Relaxed structures from a DFT study of Mn on In's site at the In core of the 90° Shockley partial in InP (F-43m)

They can include metastable forms and reference structures, such as a clean host or a free molecule. Learned potentials proposed many of the starting structures, and made any amorphous part.

The defect in the dipole's cell (In287MnP288, charge -1, net moment 5 μB), relaxed in r2SCAN:
576
Lattice="20.4103 -20.5032 0.021 22.9027 20.5032 -0.0398 0 0 16.707" pbc="T T T"
P 11.417 -10.663 0.022
P 21.137 -7.262 0.002
P 28.302 -7.269 0.001
In 8.952 -6.358 0.015
In 23.547 -6.399 0
In 30.703 -6.437 0.023
P 30.78 -3.867 0.01
P 37.691 -3.932 -0.001
P 8.854 -3.806 0.013
P 23.695 -3.837 -0.005
In 3.965 -2.975 0.005
In 18.928 -2.979 -0.004
In 1.109 0.427 0.001
In 8.195 0.414 0.03
P 36.876 2.937 -0.007
P 22.068 2.991 -0.012
In 17.322 3.879 -0.001
In 24.481 3.865 -0.013
P 17.433 6.431 -0.001
P 24.597 6.421 -0.006
P 31.883 6.363 0.039
In 19.814 7.273 -0.006
In 27.015 7.268 0
In 34.306 7.257 -0.007
P 12.647 9.778 -0.015
P 19.838 9.828 0.003
P 27.052 9.829 -0.006
In 15.037 10.615 0.027
In 22.23 10.69 -0.01
In 29.471 10.689 0.007
P 22.181 13.25 -0.015
P 29.441 13.251 -0.015
In 17.388 14.02 -0.004
In 24.585 14.105 -0.022
In 19.636 17.492 -0.032
P 3.532 -0.439 0.064
In 31.864 3.784 0.113
P 15.004 13.17 0.088
In 14.563 0.66 0.188
In 33.182 -3.09 0.288
P 33.931 -0.617 0.902
In 12.073 0.607 1.455
P 36.003 -0.629 1.743
P 12.756 -3.712 1.926
In 12.675 -6.287 2.029
P 30.051 -0.498 2.006
In 25.386 0.447 1.991
In 40.846 0.449 2.039
P 11.429 3.047 2.001
In 6.767 3.893 2.022
In 13.806 3.93 2.01
In 9.077 7.268 2.016
In 23.223 17.511 2.048
P 22.839 20.058 2.045
P 17.623 -17.506 2.088
In 20.036 -16.648 2.093
P 19.913 -14.094 2.091
P 27.086 -14.062 2.064
In 15.03 -13.262 2.097
In 22.322 -13.242 2.089
P 15.036 -10.683 2.092
P 22.286 -10.685 2.087
P 29.449 -10.688 2.075
In 31.861 -9.911 2.083
In 10.215 -9.755 2.115
In 17.465 -9.82 2.094
In 24.687 -9.824 2.087
P 31.843 -7.367 2.093
P 17.517 -7.254 2.098
P 24.72 -7.267 2.086
P 10.233 -7.171 2.102
In 19.944 -6.401 2.092
In 27.121 -6.425 2.085
P 27.227 -3.864 2.076
P 5.223 -3.812 2.105
P 20.099 -3.842 2.096
In 36.512 -3.144 2.102
In 22.522 -2.966 2.079
In 29.622 -3.041 2.094
In 7.649 -2.907 2.138
In 15.282 -2.911 2.053
P 15.903 -0.428 2.109
P 22.948 -0.426 2.057
In 4.788 0.433 2.128
In 18.276 0.429 2.11
P 4.396 2.979 2.068
P 18.501 2.983 2.08
P 25.707 2.994 2.062
In 35.543 3.724 2.08
In 28.16 3.827 2.072
In 20.888 3.852 2.081
P 35.507 6.321 2.068
P 21.001 6.41 2.084
P 28.242 6.395 2.082
P 13.835 6.472 2.073
In 30.675 7.244 2.132
In 16.238 7.251 2.084
In 23.398 7.279 2.084
P 16.242 9.803 2.114
P 23.435 9.839 2.082
P 30.706 9.825 2.096
In 18.629 10.655 2.092
In 25.844 10.699 2.081
P 18.583 13.211 2.094
P 25.811 13.261 2.071
In 20.968 14.083 2.076
In 28.228 14.132 2.076
P 20.836 16.641 2.057
In 34.223 -6.547 2.221
P 7.24 -0.371 2.248
P 33.032 2.886 2.25
P 34.165 -4.005 2.409
In 32.352 0.417 2.651
P 12.323 -0.412 3.853
In 28.83 0.429 4.038
In 37.083 0.427 3.992
In 11.652 -2.873 4.087
P 26.446 -0.438 4.13
P 39.562 -0.438 4.056
In 1.135 0.434 4.149
P 14.917 2.979 4.115
P 36.848 2.971 4.149
P 7.878 3.107 4.138
In 39.288 3.84 4.13
In 10.274 3.935 4.095
P 10.256 6.48 4.117
P 24.437 16.65 4.141
In 19.636 17.524 4.133
P 21.228 -17.518 4.179
In 23.633 -16.661 4.18
P 16.276 -14.103 4.179
P 23.508 -14.107 4.177
In 25.907 -13.255 4.169
In 18.698 -13.245 4.178
P 11.421 -10.675 4.194
P 18.677 -10.686 4.177
P 25.854 -10.701 4.173
In 28.254 -9.879 4.166
In 13.835 -9.761 4.172
In 21.092 -9.831 4.175
P 21.14 -7.272 4.174
P 28.248 -7.334 4.174
P 13.862 -7.178 4.151
In 30.661 -6.599 4.187
In 16.313 -6.357 4.181
In 23.545 -6.403 4.171
In 9.032 -6.228 4.193
P 30.641 -4.072 4.167
P 37.701 -3.906 4.204
P 16.432 -3.796 4.186
P 23.686 -3.846 4.167
P 9.069 -3.625 4.197
In 3.939 -2.987 4.183
In 18.899 -2.962 4.178
In 26.091 -2.986 4.162
P 3.538 -0.445 4.171
P 19.365 -0.433 4.236
In 14.721 0.41 4.191
In 21.792 0.438 4.177
P 29.356 2.949 4.184
P 22.085 2.99 4.164
In 17.306 3.825 4.162
In 24.5 3.857 4.155
P 17.403 6.387 4.178
P 24.614 6.421 4.165
P 31.879 6.355 4.243
In 19.795 7.244 4.172
In 34.309 7.242 4.163
In 12.657 7.279 4.16
In 27.031 7.283 4.166
P 12.638 9.824 4.174
P 19.825 9.803 4.177
P 27.08 9.852 4.165
In 15.048 10.605 4.209
In 22.218 10.675 4.171
In 29.501 10.738 4.175
P 22.173 13.234 4.164
P 29.51 13.318 4.158
In 17.391 14.039 4.188
In 24.574 14.094 4.157
In 31.848 3.775 4.333
P 15.024 13.149 4.264
In 8.368 0.59 4.377
In 32.927 -3.128 4.488
P 32.253 -0.636 5.128
In 10.852 0.593 5.653
P 30.175 -0.632 5.949
P 36.12 -0.502 6.137
In 40.818 0.433 6.146
In 29.583 -3.128 6.239
In 25.359 0.461 6.247
P 11.428 3.043 6.171
In 13.822 3.855 6.223
In 28.126 3.857 6.245
P 13.83 6.414 6.239
In 9.071 7.27 6.219
P 25.802 13.244 6.243
In 20.968 14.091 6.249
In 28.217 14.109 6.24
P 20.832 16.652 6.225
In 23.221 17.523 6.227
P 22.847 20.074 6.192
P 17.599 -17.517 6.261
In 20.02 -16.661 6.266
P 19.902 -14.103 6.269
P 27.082 -14.067 6.273
In 22.314 -13.252 6.267
In 15.072 -13.218 6.268
P 15.053 -10.653 6.256
P 22.277 -10.693 6.267
P 29.449 -10.683 6.26
In 31.855 -9.886 6.289
In 10.217 -9.76 6.281
In 17.48 -9.81 6.263
In 24.678 -9.832 6.259
P 17.53 -7.252 6.256
P 24.706 -7.277 6.263
P 31.843 -7.342 6.3
P 10.232 -7.175 6.278
In 27.11 -6.454 6.265
In 19.954 -6.401 6.261
In 12.674 -6.292 6.264
P 27.191 -3.898 6.261
P 5.202 -3.842 6.262
P 20.106 -3.847 6.256
P 12.745 -3.711 6.27
In 36.504 -3.052 6.276
In 22.528 -2.974 6.258
In 7.616 -2.915 6.263
In 15.252 -2.904 6.3
P 6.994 -0.43 6.311
P 22.955 -0.437 6.264
In 4.626 0.425 6.295
In 18.12 0.434 6.31
P 4.383 2.983 6.256
P 18.482 2.978 6.258
P 25.689 3.006 6.255
In 20.885 3.838 6.25
In 35.636 3.846 6.279
In 6.761 3.885 6.255
P 20.997 6.4 6.259
P 28.232 6.417 6.263
P 35.556 6.407 6.254
In 16.226 7.236 6.271
In 23.398 7.266 6.252
In 30.662 7.271 6.307
P 16.238 9.79 6.298
P 23.432 9.827 6.256
P 30.701 9.843 6.27
In 18.629 10.641 6.266
In 25.842 10.684 6.252
P 18.591 13.196 6.267
In 34.234 -6.537 6.368
P 15.66 -0.371 6.417
P 33.217 2.941 6.432
P 34.189 -3.989 6.486
In 33.842 0.464 6.823
P 10.577 -0.43 8.03
In 29.128 0.436 8.193
In 37.358 0.404 8.17
In 25.899 -13.205 8.347
P 25.873 -10.654 8.349
In 28.28 -9.826 8.348
P 13.895 -7.226 8.328
P 16.484 -3.837 8.348
P 23.695 -3.837 8.349
In 26.101 -2.961 8.343
In 11.274 -2.894 8.262
P 39.744 -0.454 8.279
P 19.364 -0.45 8.348
P 26.644 -0.432 8.261
In 21.764 0.443 8.331
P 36.876 2.937 8.346
P 7.934 2.983 8.321
P 22.068 2.991 8.346
P 29.391 2.978 8.312
P 14.994 3.11 8.339
In 10.3 3.891 8.28
In 24.482 3.865 8.342
In 39.292 3.854 8.324
P 10.254 6.44 8.301
P 24.597 6.421 8.348
In 12.66 7.237 8.336
In 34.306 7.257 8.346
P 12.646 9.785 8.341
P 27.052 9.829 8.348
In 22.232 10.691 8.345
P 22.181 13.25 8.339
P 29.441 13.251 8.338
In 24.585 14.105 8.332
P 24.454 16.662 8.314
In 19.636 17.492 8.322
P 21.217 -17.521 8.356
In 23.619 -16.659 8.361
P 16.279 -14.09 8.361
P 23.511 -14.099 8.356
In 18.702 -13.236 8.36
P 11.417 -10.664 8.375
P 18.675 -10.675 8.357
In 13.844 -9.794 8.352
In 21.092 -9.823 8.355
P 21.137 -7.263 8.356
P 28.302 -7.269 8.355
In 8.952 -6.359 8.369
In 16.336 -6.388 8.35
In 23.547 -6.399 8.353
In 30.702 -6.438 8.378
P 30.78 -3.868 8.363
P 37.691 -3.932 8.353
P 8.853 -3.806 8.367
In 3.964 -2.975 8.359
In 18.929 -2.981 8.351
P 3.531 -0.439 8.417
In 1.108 0.427 8.354
In 8.187 0.409 8.386
In 17.37 3.893 8.355
P 17.436 6.44 8.361
P 31.883 6.363 8.392
In 19.824 7.276 8.351
In 27.016 7.268 8.354
P 19.839 9.83 8.358
In 15.039 10.616 8.388
In 29.471 10.689 8.361
P 15.004 13.169 8.442
In 17.388 14.02 8.351
In 31.865 3.784 8.467
In 33.182 -3.091 8.642
In 14.542 0.598 8.551
P 33.931 -0.617 9.256
In 12.053 0.605 9.827
P 36.003 -0.63 10.096
P 12.755 -3.711 10.284
In 25.386 0.447 10.345
P 17.623 -17.506 10.442
In 20.036 -16.648 10.447
P 19.913 -14.094 10.445
P 27.085 -14.061 10.419
In 22.322 -13.242 10.444
P 15.036 -10.684 10.446
P 22.286 -10.685 10.441
P 29.449 -10.686 10.431
In 31.861 -9.912 10.447
In 17.465 -9.82 10.447
In 24.687 -9.824 10.442
P 31.843 -7.368 10.447
P 24.721 -7.267 10.439
In 19.944 -6.402 10.446
In 27.121 -6.425 10.439
In 12.674 -6.286 10.383
P 27.227 -3.865 10.43
In 22.522 -2.966 10.433
In 29.622 -3.041 10.448
In 15.281 -2.911 10.415
P 30.051 -0.498 10.36
P 22.947 -0.426 10.412
In 40.846 0.448 10.392
P 4.395 2.978 10.423
P 11.426 3.046 10.369
P 18.495 2.987 10.449
P 25.707 2.994 10.417
In 35.543 3.724 10.433
In 28.159 3.827 10.426
In 6.765 3.894 10.389
In 13.805 3.923 10.436
In 20.884 3.852 10.441
P 35.507 6.321 10.422
P 21 6.41 10.442
P 28.242 6.394 10.436
P 13.834 6.467 10.443
In 9.075 7.271 10.392
In 23.397 7.278 10.439
P 23.434 9.839 10.436
P 30.706 9.825 10.449
In 18.629 10.654 10.449
In 25.843 10.699 10.435
P 18.583 13.211 10.448
P 25.811 13.261 10.425
In 20.967 14.083 10.43
In 28.227 14.131 10.43
P 20.836 16.641 10.411
In 23.223 17.511 10.402
P 22.839 20.058 10.399
In 15.031 -13.262 10.451
In 10.215 -9.756 10.469
P 17.518 -7.255 10.452
P 10.233 -7.171 10.456
P 5.222 -3.813 10.459
P 20.099 -3.842 10.451
In 36.512 -3.145 10.456
In 7.647 -2.907 10.494
P 15.899 -0.43 10.479
In 4.786 0.432 10.482
In 18.27 0.432 10.462
In 16.236 7.249 10.457
In 30.675 7.244 10.485
P 16.242 9.801 10.472
In 34.223 -6.548 10.577
P 7.237 -0.372 10.604
P 33.033 2.886 10.604
P 34.165 -4.006 10.763
In 32.352 0.417 11.005
P 12.324 -0.406 12.215
In 37.083 0.427 12.346
In 11.649 -2.862 12.444
P 39.562 -0.438 12.409
In 28.83 0.429 12.392
P 21.228 -17.518 12.533
In 23.633 -16.662 12.536
P 16.276 -14.103 12.533
P 23.508 -14.107 12.532
In 25.908 -13.256 12.527
In 18.698 -13.246 12.532
P 11.421 -10.675 12.548
P 18.677 -10.686 12.53
P 25.855 -10.702 12.527
In 28.255 -9.879 12.524
In 13.835 -9.76 12.525
In 21.092 -9.831 12.529
P 21.14 -7.272 12.528
P 28.248 -7.334 12.528
P 13.862 -7.178 12.504
In 30.661 -6.599 12.541
In 16.312 -6.357 12.536
In 23.545 -6.403 12.525
In 9.032 -6.227 12.547
P 30.641 -4.072 12.52
P 16.432 -3.797 12.544
P 23.687 -3.846 12.52
In 3.939 -2.987 12.537
In 18.898 -2.958 12.531
In 26.091 -2.986 12.515
P 3.538 -0.445 12.527
P 26.446 -0.439 12.484
In 1.135 0.434 12.504
In 21.786 0.438 12.531
In 14.715 0.464 12.549
P 29.356 2.949 12.537
P 22.082 2.989 12.522
P 36.848 2.971 12.503
P 7.886 3.105 12.494
In 17.249 3.813 12.525
In 39.288 3.84 12.483
In 10.293 3.924 12.501
In 24.496 3.857 12.509
P 17.398 6.379 12.542
P 24.614 6.42 12.519
P 10.267 6.474 12.474
In 19.784 7.239 12.529
In 34.309 7.242 12.517
In 27.03 7.282 12.52
P 12.64 9.814 12.529
P 19.824 9.8 12.532
P 27.079 9.852 12.518
In 22.216 10.673 12.525
In 29.5 10.738 12.528
P 22.172 13.233 12.517
P 29.51 13.318 12.512
In 17.39 14.038 12.543
In 24.574 14.093 12.511
P 24.436 16.649 12.495
In 19.636 17.524 12.487
P 37.701 -3.906 12.558
P 9.068 -3.624 12.551
P 19.36 -0.43 12.589
P 14.859 3.015 12.554
P 31.879 6.355 12.597
In 12.678 7.262 12.564
In 15.045 10.603 12.571
P 15.025 13.147 12.619
In 8.38 0.585 12.732
In 31.848 3.775 12.686
In 32.927 -3.128 12.842
P 32.253 -0.636 13.482
In 10.864 0.64 14.012
P 30.175 -0.632 14.303
P 36.12 -0.502 14.491
In 40.818 0.433 14.5
P 11.537 3.051 14.515
P 22.847 20.073 14.546
P 17.599 -17.517 14.615
In 20.02 -16.661 14.619
P 19.902 -14.103 14.623
P 27.087 -14.07 14.627
In 22.314 -13.253 14.621
In 15.072 -13.218 14.621
P 15.053 -10.653 14.609
P 22.278 -10.693 14.62
P 29.452 -10.686 14.614
In 31.859 -9.888 14.642
In 10.217 -9.759 14.634
In 17.48 -9.81 14.617
In 24.679 -9.833 14.612
P 17.53 -7.252 14.609
P 24.707 -7.277 14.616
P 10.233 -7.175 14.631
In 27.11 -6.454 14.618
In 19.954 -6.4 14.615
In 12.673 -6.289 14.617
P 27.191 -3.898 14.615
P 5.202 -3.842 14.616
P 20.106 -3.846 14.608
P 12.744 -3.709 14.622
In 29.583 -3.128 14.593
In 36.504 -3.052 14.63
In 22.527 -2.974 14.611
In 7.616 -2.914 14.617
P 22.954 -0.436 14.616
In 4.63 0.425 14.649
In 25.357 0.461 14.6
P 4.385 2.982 14.61
P 18.468 2.983 14.612
P 25.688 3.006 14.608
In 20.868 3.836 14.604
In 35.636 3.847 14.632
In 6.767 3.88 14.608
Mn 13.816 3.862 14.575
In 28.125 3.857 14.599
P 13.831 6.309 14.594
P 20.995 6.398 14.612
P 28.232 6.417 14.616
P 35.556 6.407 14.607
In 16.18 7.217 14.626
In 9.079 7.264 14.574
In 23.393 7.264 14.605
P 23.431 9.826 14.609
P 30.701 9.844 14.624
In 18.624 10.637 14.62
In 25.841 10.683 14.606
P 18.591 13.194 14.62
P 25.802 13.243 14.597
In 20.967 14.09 14.602
In 28.216 14.109 14.594
P 20.832 16.652 14.579
In 23.22 17.523 14.58
P 31.843 -7.342 14.653
In 34.234 -6.536 14.721
In 15.25 -2.891 14.652
P 6.997 -0.43 14.666
In 18.109 0.442 14.662
In 30.662 7.271 14.66
P 16.238 9.779 14.652
P 34.189 -3.989 14.84
P 15.652 -0.363 14.767
P 33.217 2.941 14.786
In 33.842 0.464 15.177
P 10.583 -0.426 16.377
In 29.127 0.436 16.546
In 37.358 0.404 16.524
In 11.273 -2.888 16.611
P 39.744 -0.454 16.633
P 26.643 -0.432 16.614
P 14.944 3.157 16.606
In 10.333 3.871 16.577
P 10.266 6.428 16.65
In 12.678 7.224 16.64
P 21.218 -17.521 16.71
In 23.619 -16.66 16.713
P 16.279 -14.09 16.714
P 23.512 -14.1 16.709
In 18.702 -13.236 16.713
In 25.9 -13.207 16.697
P 18.675 -10.675 16.71
P 25.874 -10.655 16.702
In 13.844 -9.793 16.705
In 21.091 -9.823 16.708
In 28.281 -9.827 16.698
P 13.895 -7.225 16.681
In 16.335 -6.386 16.703
P 16.484 -3.836 16.696
In 26.101 -2.961 16.696
P 19.361 -0.448 16.697
In 21.762 0.443 16.683
P 7.95 2.987 16.672
P 29.39 2.978 16.665
In 39.291 3.855 16.677
P 24.454 16.662 16.668
